Computed values

When an O atom (neighbours Ga at 1.81 Å (which has 5 O), Zn at 2.00 Å (5 O), In at 2.06 Å (6 O), Zn at 2.45 Å (5 O); 2.5 Å from the defect) at interstitial H (charge -1; as H on metal; nearest metals Zn at 1.7 Å, Ga at 1.8 Å, Zn at 2.2 Å, Ga at 2.9 Å and Ga at 3.1 Å) in low-density a-InGaZnO₄ (ρ = 5.53 g/cm³) is calculated with r2SCAN ΔSCF (remark: not checked against measurements; a learned potential made the glass; usually not the lowest form at this charge; without the cell's charged background, about 0.2 eV higher per unit of positive charge), the core-level O 1s binding-energy shift (relative to its element's mean in the defect-free film) is -0.52 eV.
We ran HSE06 (partly with r2SCAN force constants) + T-matrix and Boltzmann transport on the Be_Al defect in AlSb (1×10²⁰ cm⁻³ of defects in the -1 charge state, neglecting phonon-carrier scattering) (remark: the same calculation in r2SCAN missed its lab check on dopants that give free carriers; the defect's scattering is probably a little low) and found that its mean phonon-defect scattering rate (0.5 THz) is 0.0034 ns⁻¹, its mean phonon-defect scattering rate (1 THz) is 0.084 ns⁻¹, its mean phonon-defect scattering rate (1.5 THz) is 0.95 ns⁻¹, its mean phonon-defect scattering rate (2 THz) is 7.0 ns⁻¹ and its mean phonon-defect scattering rate (3 THz) is 19 ns⁻¹.
We ran LAK on r2SCAN geometries on an O atom (bonded to 2 In and 2 Zn at 2.00 to 2.21 Å) in amorphous In-Ga-Zn-O (In:Ga:Zn = 4:2:3) (defect-free, melt-quenched sample 1) (remark: such values missed their lab check; a learned potential made the glass) and found that its quadrupole coupling C_Q of ¹⁷O is 2.62 MHz.
We ran DFT (PBEsol) on atomic fluorine adsorbed on the (100) surface of Cu (space group Fm3̄m) (surface: vicinal (9 1̄ 1) (no reconstruction), step-edge direction: [011], terrace width: 11.4 Å, coverage: 1 F per 7.6 Å of step, adsorption site: step, coordination: 1 Cu (step edge) + 2 Cu (step foot)) and found that its height above the unrelaxed step edge is 0.01 Å, its offset from the unrelaxed step edge towards the lower terrace is 1.85 Å and its shortest F-Cu distance is 1.98 Å.